Computed values

Within r2SCAN+rVV10, polar orthorhombic (Pca21) ZrO2 with Al on 6.25% of the cation sites, Si on 3.12% of the cation sites and compensating vacancies on 1.56% of the O sites (stress-free, one quasi-random Zr29Al2SiO63 cell) (remark: the polar phase is strongly distorted) is found to have an effective number of nearest neighbors of Al of 4.9, a mean bond length around Al of 1.887 Å, an effective number of nearest neighbors of Zr of 6.4, a mean bond length around Zr of 2.132 Å, an effective number of nearest neighbors of Si of 5.7 and a mean bond length around Si of 1.805 Å. zinc- and zirconium-codoped wurtzite AlN, with 8.33% and 8.33% of cation sites occupied, respectively ((0001) layer biaxially strained by +1%, one Al40Zn4Zr4N48 quasirandom cell, no configurational averaging) was studied in r2SCAN+rVV10, where its effective number of nearest neighbors of Al equals 4.0, its mean bond length around Al equals 1.903 Å, its effective number of nearest neighbors of Zn equals 3.9, its mean bond length around Zn equals 2.048 Å, its effective number of nearest neighbors of Zr equals 4.0 and its mean bond length around Zr equals 2.065 Å. Within r2SCAN+rVV10, P42/nmc-phase ZrO2 whose cation sites are 6.25% Al and whose O sites are 1.56% vacant, the vacancies compensating the dopant (polar-phase (111) in-plane lattice, ε_∥ = 0%, this phase in its lowest-energy epitaxial orientation, single quasirandom Zr30Al2O63 supercell) is found to have an effective number of nearest neighbors of Al of 4.0, a mean bond length around Al of 1.826 Å, an effective number of nearest neighbors of Zr of 6.4, a mean bond length around Zr of 2.142 Å, an effective number of nearest neighbors of O of 3.1 and a mean bond length around O of 2.114 Å. Within r2SCAN+rVV10, rock salt-type Al0.67Sc0.33N:Y (16.7% of cations) (stress-free, Al24Sc16Y8N48 SQS supercell, one configuration) is found to have an effective number of nearest neighbors of Al of 5.4, a mean bond length around Al of 2.088 Å, an effective number of nearest neighbors of Sc of 5.8, a mean bond length around Sc of 2.205 Å, an effective number of nearest neighbors of Y of 5.8 and a mean bond length around Y of 2.300 Å.